First-principles data

Compound & Case & Functional & Remark & Core-level Al 2p binding-energy shift (relative to the perfect crystal) [eV] & Initial-state part of the Al 2p shift (relative to the perfect crystal) [eV] & Final-state (screening) part of the Al 2p shift (relative to the perfect crystal) [eV] \\
\hline
alpha-Al2O3 & C substituting for Al, charge +1, atom: Al with 6 O at 1.79 to 2.26 Å, 3.1 Å from the defect & r²SCAN ΔSCF & such values missed their lab check, which had only other elements & 0.66 & 0.65 & 0.01 \\